Computed values

F-terminated α-Al2O3(0001) with a bridging F coverage of 15.3 nm⁻², surface Al atom (bonded to 2 F and 3 O, and to Si of the adsorbate; 0.7 Å below the adsorbate-free surface's top heavy atom) beside reacted SiH2 (turned into FH2Si (with F from the slab, on Al)), at a coverage of 0.73/nm²; HSE06 ΔSCF on r2SCAN+rVV10 geometries (remark: its lab check passed, but had no case like this; its calibration, in a metal, may not carry over; other products may be lower); aluminum 2p3/2 ionisation energy referred to the adsorbate-free surface's vacuum level after calibration against a single measured line: 80.97 eV
SiI3CH3* on Cu(111); optB88-vdW//rev-vdW-DF2 (remark: the same calculation in rev-vdW-DF2 missed its lab check); adsorption energy ΔE_ads (exothermic negative): -0.94 eV; E_form using CH4, SiH4, HI and H2 gases as references: -2.95 eV